{"formula": "atomic fluorine on W(110)", "case": "F at 1.8 at./nm², strongest binding site", "xc": "rev-vdW-DF2", "remark": "this method missed its lab check on pure metals", "adsorption energy (F taken from gaseous HF minus ½ H2, negative if exothermic) [eV]": -1.23}
{"formula": "β-silicon nitride", "case": "O_N–Ge_Si center, charge -1, on the N site with 3 Si at 1.73 Å, atom: Ge with 3 N at 1.95 to 2.01 Å, part of the defect", "xc": "r2SCAN ΔSCF", "remark": "such values missed their lab check", "core-level Ge 2p binding-energy shift (relative to Ge on Si's site at charge 0) [eV]": -2.29, "initial-state part of the Ge 2p shift (relative to Ge on Si's site at charge 0) [eV]": -2.20, "final-state (screening) part of the Ge 2p shift (relative to Ge on Si's site at charge 0) [eV]": -0.09}
{"formula": "polar o-phase of Hf0.5Zr0.5O2 (Pca2_1) with Sn substituting 6.25% of the cations and 1.56% of the O sites left vacant without charge compensation", "case": "cell relaxed to zero stress, single Hf15Zr15Sn2O63 SQS, all units switched together via the tetragonal structure", "xc": "r2SCAN", "remark": "not checked against measurements", "switching barrier [meV per formula unit]": 55.4, "energy of the reversed state relative to the start, with the dopants left in place [meV per formula unit]": 29.0, "spontaneous polarization (half the charge switched along c) [μC/cm²]": 45.8}
{"formula": "antipolar Pbca ZrO2 (100) slab in vacuum (6 cation layers)", "case": "indexing cell 10.1 Å × 5.3 Å × 5.1 Å, HF uptake of 2 per 27 Å² per side", "xc": "HSE06 on r2SCAN+rVV10 geometries", "remark": "not checked against measurements", "surface energy (mean of both faces, relative to the crystal and free HF at 0 K) [J/m²]": -0.82, "energy relative to the bulk monoclinic (P21/c) phase and free HF at 0 K [meV per cation]": -172.1, "energy of the crystal that it was cut from relative to the bulk monoclinic (P21/c) phase [meV per cation]": 55.1, "energy change from the bare film (per HF taken up, negative if favorable) [eV]": -2.145}
{"formula": "clean monoclinic WO3(001)", "case": "ordered monolayer of the thiol C12H10S (R-SH → RS* + H*, R = biphenyl-4-yl, H* on a surface anion), 2-molecule cell, 3.69 molecules/nm²", "xc": "BEEF-vdW on rev-vdW-DF2 geometries", "remark": "not checked against measurements; protons moved, so the layer isn't quite the equation's product", "reaction energy per molecule (from the uncoated surface and the gas, negative if favourable) [eV]": -0.94}
{"formula": "aqueous-phase conversion of [ScF5(H2O)]²⁻ to [ScF6]³⁻ by uptake of F⁻ and loss of H2O", "xc": "ωB97M-V/C-PCM//B3LYP-D4 with no outer waters", "remark": "the same calculation in ωB97M-V/SMD missed its lab check", "log10 of the binding constant at 25 °C": 6.6}
{"formula": "stack of SiO2 on Si0.75Ge0.25(001) strained to Si", "case": "interface #1", "xc": "TASK", "remark": "one small model of the interface; the alloy is an ordered stand-in; the same calculation in HSE06 missed its lab check", "valence band offset (VBM of Si0.75Ge0.25 less that of amorphous SiO2) [eV]": 3.57, "conduction band offset (CBM of amorphous SiO2 less that of Si0.75Ge0.25) [eV]": 4.09}
{"formula": "Si(100) 2×1 with both atoms of every dimer bearing one H, and F in place of 5.1 H per nm²", "case": "reaction H(surface) + HF(g) → F(surface) + H2(g), lateral cell area of 1.18 nm²", "xc": "HSE06//r2SCAN+rVV10", "remark": "r2SCAN+rVV10 missed its lab check on metals", "mean reaction energy (from zero up to this coverage) [eV]": -0.80, "mean reaction energy (from 3.4 per nm² up to this coverage) [eV]": -0.76}
{"formula": "gas-phase addition pathway from MoOCl3 + H2O to Mo(OH)2Cl3", "xc": "ωB97X-D3(BJ)", "Hirshfeld charge on the Mo in the first reactant [e]": 0.76, "H-O distance (reacting bond in the second reactant) [Å]": 0.96, "H-O Mayer bond order (reacting bond in the second reactant)": 1.00}
{"formula": "TS2 for H2SO4-assisted Si–O hydrolysis of Si(OH)3-OSiH3 (SiO2 cluster model) in water", "case": "3 further explicit waters, etchant at 1 mol/L, its parts already together, associative path; at this point: H transfer", "xc": "B3LYP-D4/C-PCM", "Si-O distance (bond to the leaving group) [Å]": 1.918, "magnitude of the imaginary frequency [cm-1]": 410}
{"formula": "Langmuir–Hinshelwood reaction IrCl(CO)3* + SiH3* → Ir(CO)3* + SiH3Cl* on the Si termination of IrSi(011) (axis convention b < a < c)", "xc": "r2SCAN+rVV10//rev-vdW-DF2", "remark": "this method puts whole depositions too far uphill", "reaction energy (each species adsorbed separately) [eV]": 0.92}
{"formula": "alpha-quartz silica", "case": "B_Si–As_Si center, charge 0, atom: B with 4 O at 1.42 to 1.71 Å, part of the defect", "xc": "r2SCAN", "Bader charge of B (ground state) [e]": 2.42}
{"formula": "interstitial hydrogen in amorphous indium gallium zinc oxide (In:Ga:Zn = 4:2:3)", "case": "168-atom supercell, sample 3, EF at the CBM, referenced to ½H2", "xc": "HSE06 (relaxed in HSE06)", "remark": "a learned potential made the glass; the activation energy is too high, to judge by measurements; corrected for the glass's own relaxation", "lowest formation energy plus long-range migration barrier (charge +1) [eV]": 0.13}
{"formula": "shorted parallel-plate capacitor made of (0001)-oriented WZ AlN and (111)-oriented, carbon-terminated TiC electrodes", "case": "8 cation layers, mismatch taken up by straining the rock-salt TiC, abrupt interfaces, no domain walls", "xc": "LDA on r2SCAN+rVV10 geometries", "remark": "the same calculation in r2SCAN+rVV10 missed its lab check; includes any change in the interface's bonding", "change in the electron barrier on polarization switching (pointing away from the electrode minus toward it) [eV]": -2.40}
{"formula": "monoclinic β-Ga2O3 (C2/m) with 2.5% of the Ga atoms replaced by Ge (9.5×10²⁰ cm⁻³)", "case": "neutral dopants periodically arranged on Cs sites with 4-fold oxygen coordination, undoped lattice constants from r2SCAN, SOC omitted", "xc": "r2SCAN", "remark": "the same calculation in HSE06 missed its lab check; another form is close in energy, and other methods may prefer it", "calculated change in the band gap (undoped host with as many electrons in jellium) [eV]": -0.012, "rise of the absorption edge (undoped host with as many electrons in jellium) [eV]": 1.039, "optical effective mass (undoped host with as many electrons in jellium) [m_e]": 0.425, "unscreened plasma energy (undoped host with as many electrons in jellium) [eV]": 1.76}
{"formula": "reaction N2* → 2 N* on Al-terminated θ-CuAl2(001)", "xc": "r2SCAN+rVV10//rev-vdW-DF2", "remark": "the same calculation in rev-vdW-DF2 missed its lab check; the surface itself rearranges", "activation barrier from the adsorbed reactant [eV]": 0.66}
{"formula": "amorphous InGaZnO4 (cooled at 3 K/ps)", "case": "O atom (bonded to 2 In and 1 Ga at 1.81 to 2.12 Å), defect-free, quenched sample 1", "xc": "LAK on r2SCAN geometries", "remark": "such values missed their lab check; a learned potential made the glass", "quadrupole coupling C_Q of ¹⁷O [MHz]": 4.52}
{"formula": "rock-salt ZrN", "sg": "Fm-3m", "case": "r2SCAN structure", "xc": "LAK + Boltzmann transport with a constant mean free path", "remark": "not checked against measurements", "transverse orbital magnetoresistance Δρ/ρ (averaged over three axes, with field times mean free path at 100 T nm) [%]": 0.62, "transverse orbital magnetoresistance Δρ/ρ (averaged over three axes, with field times mean free path at 1000 T nm) [%]": 9.1, "longitudinal orbital magnetoresistance Δρ/ρ (averaged over three axes, with field times mean free path at 100 T nm) [%]": 0.41, "longitudinal orbital magnetoresistance Δρ/ρ (averaged over three axes, with field times mean free path at 1000 T nm) [%]": 3.7}
{"formula": "AlH2F on Al/Co-terminated CoAl(110)", "xc": "rev-vdW-DF2", "zero-point energy change on adsorption [eV]": 0.01, "net Bader charge on the adsorbate [e]": 0.36, "work function change on adsorption (one adsorbate per 0.91 nm²) [eV]": 0.33, "highest harmonic wavenumber of the adsorbate [cm-1]": 1773}
{"formula": "TiF* → Ti* + F* step on the mixed Si–Ti-terminated Ti5Si3(0001) slab", "xc": "rev-vdW-DF2", "remark": "this method missed its lab check", "activation barrier from the adsorbed reactant [eV]": 0.72}
{"formula": "platinum cluster (n = 4) on a bare GaN(10-10) substrate", "case": "no chemical reaction with the support", "xc": "PBEsol", "remark": "the same calculation in r2SCAN+rVV10 missed its lab check", "energy of the heaped or upright form less the flat-lying form [eV]": 0.30}
{"formula": "gas-phase reaction Si(vinyl)(NMe2)3 → SiH(NMe2)3 + C2H2", "xc": "CCSD(T)//PBE0-D3(BJ)", "remark": "not checked against measurements", "reaction enthalpy at 298 K [kJ/mol]": 178.0}
{"formula": "polar orthorhombic (Pca21) HfO2 with Ti on 18.8% of the cation sites", "case": "cell and ions relaxed to zero stress, single Hf26Ti6O64 SQS cell", "xc": "PBEsol", "remark": "not checked against measurements", "calculated band gap (counting any defect levels) [eV]": 2.72}
{"formula": "gas-phase ion-pair formation e⁻ + IrCp(cod) → Ir(cod)⁺ + Cp⁻ + e⁻", "case": "cod: 1,5-cyclooctadiene", "xc": "PBE0-D3(BJ)//ωB97X-D3(BJ)", "remark": "not checked against measurements", "thermochemical threshold energy at 0 K [eV]": 8.99}
{"formula": "In-Ga-Zn oxide (amorphous, 5:1:6 metal atomic ratio)", "case": "H atom (of a hydroxyl; nearest O at 1.001 and 1.63 Å; its O has Zn at 2.06 Å (which has 4 O), Zn at 2.11 Å (4 O), In at 2.25 Å (6 O)) at interstitial H (charge +1; as a hydroxyl; nearest metals Zn at 2.4 Å, Zn at 2.5 Å, In at 2.5 Å, Zn at 2.5 Å and Ga at 2.6 Å)", "xc": "r2SCAN", "remark": "such values missed their lab check, which had only other elements; a learned potential made the glass", "quadrupole coupling C_Q of ²H [MHz]": 0.188, "field-gradient asymmetry η": 0.07}
{"formula": "P at the coincidence interface of Ir(111) with β-Si3N4(0001)", "case": "substituting on the most compressed Ir site, one solute atom per 1.60 nm², matched at 25:3 surface cells, rotated by 30°, Si3N4 strained by 3.2% and 3.2%", "xc": "r2SCAN", "remark": "not checked against measurements; an idealized interface, with no sites tried inside the Si3N4", "segregation energy from a substitutional site in bulk Ir (negative if bound) [eV]": -1.65}
{"formula": "zirconium trialuminide", "sg": "Pm-3m, cubic", "case": "Al randomly substituted for Zr, 23% of Zr sites, equivalent to 5.8 per 100 total lattice sites", "xc": "r2SCAN on PBEsol geometries", "rough share of the projected density of states at the Fermi level (on Zr) [%]": 61, "rough share of the projected density of states at the Fermi level (on Al) [%]": 39}
{"formula": "MoF6 adsorbed on the silicon-terminated (112) face of tetragonal MoSi2 already covered with 19.4 molybdenum atoms per square nanometer", "case": "simulation cell of 1.24 nm² in the surface plane", "xc": "r2SCAN+rVV10//rev-vdW-DF2", "remark": "the same calculation in rev-vdW-DF2 missed its lab check on clean surfaces; the surface itself rearranges; the layer rearranges into a lower form than its reference; an adsorbed state may be short-lived; a ligand has nearly left the adsorbed molecule; it binds differently on the clean surface", "change in adsorption energy from the clean surface (positive if weaker) [eV]": -3.00}
{"formula": "gaseous SiEtF⁺", "case": "doublet, cation of: ethylfluorosilicon", "xc": "ωB97X-D3(BJ)", "Hirshfeld charge on the Si atom [e]": 0.81, "Hirshfeld charge on the ethyl ligand [e]": 0.28, "Hirshfeld charge on the F atom [e]": -0.10, "Hirshfeld spin population on the Si atom": 0.64, "Hirshfeld spin population on the ethyl ligand": 0.31, "Hirshfeld spin population on the F atom": 0.06}
{"formula": "a-InZnO (In:Zn = 1:3)", "case": "In atom (bonded to 5 O; to 6 O without the defect; 2.69 Å from the defect) at an O vacancy (charge 0; the missing O was bonded to 2 In and 2 Zn; nearest metals In at 1.4 Å, Zn at 2.1 Å, In at 2.7 Å, Zn at 3.2 Å and Zn at 3.3 Å)", "xc": "LAK on r2SCAN geometries", "remark": "such values missed their lab check, which had only other elements; a learned potential made the glass; includes a lasting rearrangement of the glass", "quadrupole coupling C_Q of ¹¹⁵In [MHz]": -161}
{"formula": "Pca2_1 HfO2 (100) slab in vacuum (6 cation layers)", "case": "clean (2×1) slab, [001] polar axis", "xc": "one-shot HSE06 on r2SCAN+rVV10 orbitals and geometries", "remark": "not checked against measurements; the k-mesh can miss a band edge", "electron affinity (from the bulk band edge, mean of both faces) [eV]": 2.55}
{"formula": "the gas-phase dissociative electron attachment e⁻ + Si(GeH3)F3 → SiF3⁻ + GeH3", "xc": "r2SCAN-D4//ωB97X-D3(BJ)", "remark": "not checked against measurements", "thermochemical threshold energy at 0 K [eV]": 1.03}